With WC, we obtain for Co4Ga3Pb (P4/mmm) an electronic density of states near the Fermi level (within about 0.2 eV) of 0.613 states/eV per atom, a degree of spin polarisation around EF of 1.40 %, a maximum local spin moment of 0.499 Bohr magnetons, a MAE (positive for easy axis) of -0.035 meV per atom, a volumetric magnetocrystalline anisotropy Kmc (positive for easy axis, negative for easy plane) of -0.437 MJ/m³ and an orbital magnetic moment μL of the most magnetic species of 0.027 Bohr magnetons.

With rVV10, we obtain for CdAsI (P21/m, monoclinic) (-1.5% biaxial strain parallel to (001)) an electronic density of states near the Fermi level (within about 0.2 eV) of 0.183 states/eV per atom, an elastic strain energy of 1.936 meV per atom and an average in-plane stress (tensile positive) of -0.599 GPa.

With DFT (r2SCAN), we obtain for ZrIr7 (Fm-3m, cubic) an electronic density of states near the Fermi level (within about 0.2 eV) of 0.700 states/eV per atom, a Voigt–Reuss–Hill shear modulus of 194.1 GPa, a Young's modulus (Voigt–Reuss–Hill average) of 487.1 GPa, an elastic constant C11 of 531.0 GPa, an elastic constant C12 of 231.6 GPa and an elastic constant C44 of 230.9 GPa.

Calculations on GdGa2Sb (P4/mmm, tetragonal) with hybrid DFT (HSE06) yield an electronic density of states near the Fermi level (within about 0.2 eV) of 0.269 states/eV per atom, a degree of spin polarisation around EF of -13.67 % and a maximum local spin moment of 6.902 Bohr magnetons.

Calculations on rhombohedral P with r²SCAN+D3(BJ) yield an electronic density of states near the Fermi level (within about 0.2 eV) of 0.150 states/eV per atom and an average vF of 6.665 10⁵ m/s.

Calculations on Ti5Rh (C2/m) (+3.38% shear strain between [001] and [010]) with DFT (PBEsol) yield an electronic density of states near the Fermi level (within about 0.2 eV) of 1.425 states/eV per atom, an elastic strain energy of 3.722 meV per atom and a shear stress component of 2.256 GPa.

With hybrid DFT (HSE06), we obtain for LuScSi (I4/mmm, tetragonal) (-3% biaxial strain parallel to (001)) an electronic density of states near the Fermi level (within about 0.2 eV) of 0.654 states/eV per atom.

With DFT (PBEsol), we obtain for Cr6CSe2 (C2/m, monoclinic) (with the lattice vectors of Ti6CSe2) (remark: doubtful) an electronic density of states near the Fermi level (within about 0.2 eV) of 0.877 states/eV per atom, a degree of spin polarisation around EF of 23.93 % and a maximum local spin moment of 2.433 Bohr magnetons.

Calculations on Nb6AgPd3 (Amm2, orthorhombic) with vdW-DF2 yield an electronic density of states near the Fermi level (within about 0.2 eV) of 0.772 states/eV per atom.

With DFT (PBEsol), we obtain for TiMoTaC3 (P3m1, trigonal) (at 4 GPa) an electronic density of states near the Fermi level (within about 0.2 eV) of 0.386 states/eV per atom.

With MS-B86bl, we obtain for fcc Fe (Fm-3m) (-0.5% uniaxial strain along [110]) an electronic density of states near the Fermi level (within about 0.2 eV) of 0.909 states/eV per atom, an average vF of 4.040 10⁵ m/s, a degree of spin polarisation around EF of -59.59 %, a maximum local spin moment of 2.666 Bohr magnetons, an elastic strain energy of -25.71 meV per atom and a uniaxial tensile stress (negative in compression) of 8.423 GPa. Experimentally, unstrained Fe (γ, Fm-3m) has an ordered moment of 0.7 μB (for Fe, neutron diffraction).

With TM, we obtain for Lu2Fe2O3Se2 (I4/mmm) an electronic density of states near the Fermi level (within about 0.2 eV) of 0.305 states/eV per atom, a degree of spin polarisation around EF of 9.69 % and a maximum local spin moment of 2.955 Bohr magnetons.

With vdW-DF2, we obtain for VWGe4 (C2/m, monoclinic) (-2.4% biaxial strain parallel to (100)) an electronic density of states near the Fermi level (within about 0.2 eV) of 0.479 states/eV per atom, an elastic strain energy of 15.50 meV per atom and an average in-plane stress (tensile positive) of -6.374 GPa.

Calculations on LaSrZn2Sn2 (P-3m1, trigonal) with DFT (PBEsol) yield an electronic density of states near the Fermi level (within about 0.2 eV) of 0.384 states/eV per atom.

With DFT (PBEsol), we obtain for LaAuAg (I4mm) (on the lattice of HfAuAg) an electronic density of states near the Fermi level (within about 0.2 eV) of 0.422 states/eV per atom and an average vF of 6.736 10⁵ m/s.

Calculations on Nb5Mn (P4/mmm, tetragonal) (uniaxial [100] strain of +2%) with optB88-vdW yield an electronic density of states near the Fermi level (within about 0.2 eV) of 0.972 states/eV per atom.